{"compound": "bare Rh(111) surface", "system": "band of the Rh-F stretch of F bonded to Mo and Rh (mixed with the skeletal bend at Mo bonded to five F and three Rh; 2 modes per cell) at the reacting site after the step MoF6 → MoF5* + F*, 1.0 nm² cell", "method": "GGA-PBEsol", "remark": "not checked against measurements; the product may have lower forms", "IR intensity per cell from the dynamic dipole normal to the surface [km/mol]": 6.5}
{"compound": "H:Si(001)-2×1", "system": "reaction CH3(g) + H* → CH4(g) (abstraction by a radical) at a surface Ge atom next to Ge, 2.36 nm² cell", "method": "transition-state theory on RPBE//r²SCAN+rVV10", "remark": "r2SCAN+rVV10 missed its lab check on barriers", "log10 reaction rate (s⁻¹ per free site, from the gas, 1 Torr, 400 °C)": 3.7, "log10 reaction rate (s⁻¹ per free site, from the gas, 1 Torr, 600 °C)": 4.0, "log10 reaction rate (s⁻¹ per free site, from the gas, 1 Torr, 800 °C)": 4.2, "log10 reaction rate (s⁻¹ per free site, from the gas, 1 Torr, 1000 °C)": 4.4}
{"compound": "bare RuAl(110)", "system": "C atom (bonded to H, 2 C and Ru; C-C 1.42 to 1.43 Å, C-Ru 2.30 Å; one of 5 alike) of intact adsorbed RuCp2, coverage 1.00 per nm²", "method": "RPBE ΔSCF on r²SCAN+rVV10 geometries", "remark": "its lab check passed, but had no case like this; partly dissociated, with a bond stretched by over 18%; at best metastable, as a reacted form is lower", "C 1s BE (vs. EF, one-point calibration to experiment) [eV]": 284.60}
{"compound": "the aqueous cleavage of the Si-O bond of Si(CH3)(OH)2-OSiH3 (a cluster model of a low-k organosilicate) by HF", "system": "no further explicit waters, etchant at 1 mol/L, associative path", "method": "ωB97M-V/C-PCM//B3LYP-D4", "remark": "this method missed its lab check; the change with temperature is unreliable", "lg(k/s⁻¹) per bond from Eyring theory at 80 °C and c(etchant) = 1 mol/L": -3.2}
{"compound": "a single Ti adatom on Au(111) under 1.5% of biaxial compression", "method": "RPBE", "remark": "not checked against measurements; the adatom is metastable, as it's lower once it enters or rearranges the surface", "adatom migration barrier for hopping in the most favorable direction [eV]": 0.030, "Ea for exchange with a surface atom [eV]": 0.130}
{"compound": "Ca and Ti co-doped wurtzite GaN (8.33% and 8.33% of cation sites, respectively)", "system": "(0001) film at -2% biaxial strain, one quasi-random Ga40Ca4Ti4N48 cell, lowest unconstrained path found for polarization reversal in 48 formula units", "method": "DFT-LDA", "remark": "not checked against measurements", "ferroelectric switching energy barrier [meV per formula unit]": 101.4}
{"compound": "interstitially incorporated Zn in amorphous Zn2SiO4", "system": "charge 0, mean over cells' lowest sites", "method": "HSE06 on r²SCAN geometries", "remark": "not checked against measurements; a learned potential made the glass; charge or spin leaves the guest in some cells", "solution energy relative to a free Zn atom [eV]": -0.44}
{"compound": "polar o-Hf0.5Zr0.5O2 co-doped on the cation sublattice with Y (6.25%) and Ta (6.25%)", "system": "(001) film at +2% biaxial strain, one quasi-random Hf14Zr14Y2Ta2O64 cell, uniform polarization reversal with oxygen crossing the cation planes, through Pbcm", "method": "DFT-LDA", "remark": "not checked against measurements", "ferroelectric switching energy barrier [meV per formula unit]": 141.9, "energy difference between the reversed and initial states at fixed dopant positions [meV per formula unit]": 0.0, "Ps = ΔP/2 along the c axis [μC/cm2]": 68.4}
{"compound": "bare Al(111) surface", "system": "reaction Cu(acac)2 → Cu(acac)* + acac* (dissociative adsorption), 1.10 nm² cell", "method": "rev-vdW-DF2//r²SCAN+rVV10", "remark": "r2SCAN+rVV10 missed its lab check on barriers; a barrierless path may exist; a higher saddle may lie on the way; crowded by its periodic images; the saddle covers only a later part of the step", "barrier height with respect to the start of the path [eV]": 0.05, "transition-state energy relative to the separated reactants [eV]": -2.94}
{"compound": "a-HfO2/a-InGaZn4O7 stack", "system": "O atom (bonded to 1 H at 0.98 Å, 1 Ga at 1.99 Å and 1 In at 2.18 Å; bonded to the added H; 5.4 Å into the amorphous InGaZn4O7 from the interface) at Si on Zn's site with added H (charge +3; 3.7 Å into the amorphous InGaZn4O7 from the interface) in a stack", "method": "HSE06 ΔSCF", "remark": "atoms' shifts narrowly missed their lab check; one small model of the interface; includes a wider rearrangement of the stack", "O 1s core-level shift relative to the same atom in the defect-free structure [eV]": 2.58}
{"compound": "NiSi2", "space_group": "Fm-3m", "system": "randomly placed F atoms on Si sites, 12.1 per 100 lattice sites, or 18% of the Si sites", "method": "GGA-PBEsol", "remark": "the lattice partly rebuilt itself on relaxing; not fully relaxed", "atomic RMSD from ideal lattice sites [Å]": 0.55, "largest principal strain against the perfect crystal at equal volume, in any cell, uncertain by up to 2 points [%]": 2.4}
{"compound": "bare Ir(111) surface", "system": "band of the antisymmetric Pt-C stretch of CH3 bonded to Pt (one mode per cell) at the reacting site after the step Pt(MeCp)Me3 → Pt(MeCp)Me2* + Me*, 1.0 nm² cell", "method": "GGA-PBEsol", "remark": "not checked against measurements; other bonds also changed, which the equation doesn't show; the product may have lower forms", "IR intensity per cell from the dynamic dipole normal to the surface [km/mol]": 0.3}
{"compound": "beta-Si3N4", "space_group": "P63/m", "system": "titanium substituting for silicon next to a nitrogen vacancy (Ti_Si–V_N), on the N site with 3 Si neighbours at a mean 1.73 Å, net spin 0 μB at charge -1 and 1 μB at charge -2, in a metastable form at charge -2", "method": "r²SCAN", "remark": "such barriers missed their lab check, and real ones can be far lower", "classical electron capture barrier at charge -1 from the configuration coordinate diagram [eV]": 0.21, "nonradiative electron capture barrier in the Marcus approximation, charge state -1 before capture [eV]": 0.21}
{"compound": "CoSi2", "space_group": "Fm-3m", "system": "B trapped at a vacancy of Co, B next to 8 Si, including the vacancy's formation, B taken from B2H6 with release of H2, removed Co referred to the pure element", "method": "r²SCAN+rVV10 on rescaled r²SCAN geometries", "remark": "not checked against measurements", "solution energy E_sol excluding zero-point energy [eV]": 1.40, "ΔE_sol (with r2SCAN ZPE correction) [eV]": 1.03}
{"compound": "amorphous phase of In-Ga-Zn-O with 1:1:2 cation stoichiometry", "system": "O atom (bonded to 1 Ga and 2 Zn; 3.14 Å from the defect) (the lower in shift of 2 such) at an O vacancy (charge 0; the missing O was bonded to 1 Ga and 3 Zn; nearest metals Ga at 1.4 Å, Zn at 1.7 Å, Zn at 1.7 Å, Zn at 2.3 Å and Zn at 3.3 Å)", "method": "r²SCAN", "remark": "not checked against measurements; a learned potential made the glass; with the core hole its sign may differ", "initial-state ΔBE(O 1s) vs. the O mean in the defect-free film [eV]": -0.24, "initial-state chemical shift of the O 1s XPS binding energy from the same atom's defect-free value [eV]": 0.22}
{"compound": "reaction Ru(C2H5)Cp(CO)2* → Ru(C2H5)Cp(CO)* + CO* on Ru(10-15) precovered with 8.9 O per nm²", "system": "1.69 nm² cell", "method": "rev-vdW-DF2", "remark": "the layer has a lower arrangement that the search missed; the barrier may be too high, as the path starts above the reactants' lowest state; the layer rearranges into a higher form than its reference, and a lower one may exist; the search may have missed a lower arrangement of the layer", "r(Ru···C) of the scissile bond in the transition structure [Å]": 2.57, "transition-state imaginary-mode wavenumber with immobile slab atoms, sign dropped [cm⁻¹]": 85, "Bader charge on the adsorbate in the transition state (net) [e]": 0.10, "ZPE correction to Ea,fwd [eV]": -0.01}